Computed values

Calculations on the (11-20) surface plane of MgSSeZn (#160) (8.0 Å slab) with PBE+D3(BJ) yield an ionisation energy of 6.03 eV.
Calculations on a 2D form of Ga2SeTe with DFT-PBE (remark: doubtful) yield an ionisation energy of 5.57 eV.
Calculations on a 2D form of MoO4W with TPSS yield an ionisation energy of 6.56 eV.
With DFT (LDA), we obtain for the (110) surface plane of B3 aluminum phosphide (9.7 Å slab) an ionisation energy of 6.07 eV.
With DFT-HSE06, we obtain for the (010) surface plane of O5TaV (#11) (5.6 Å slab) an ionisation energy of 7.97 eV.
With DFT-r2SCAN, we obtain for the (100) surface of Ca2SnO4 (Pbam) (8.6 Å film) an ionisation energy of 5.86 eV.
With LAK, we obtain for a sheet of AgBiPCl (under +1% of biaxial strain in its plane) (remark: doubtful) an ionisation energy of 3.92 eV.
With WC, we obtain for the (11-20) surface of wurtzite ZnS (P63mc) (3.8 Å film) an ionisation energy of 6.39 eV. Experiment gives ZnS (phase not stated) an ionisation energy of 7.5 eV (photothreshold).
With DFT-PBEsol, we obtain for a 2D form of MoSeTe (remark: doubtful) an ionisation energy of 5.54 eV.
With PBEsol+D3(BJ), we obtain for a 2D form of In2SeTe (#160) (2-layer) (remark: doubtful) an ionisation energy of 4.54 eV.
Calculations on the (11-20) surface plane of ZnSiN2 (zinc silicon nitride) (#160) (7.6 Å slab) with DFT-PBEsol yield an ionisation energy of 5.56 eV.
With DFT-PBE, we obtain for the (101) surface plane of InTe (indium monotelluride) (#140) (5.4 Å slab) an ionisation energy of 4.62 eV.